Computed values

Crystal & Space group & Case & Functional & Electron work function [eV] \\
\hline
(10-10) BaPt3 surface & R-3m & t_film = 7.9 Å & DFT-LDA & 3.74 \\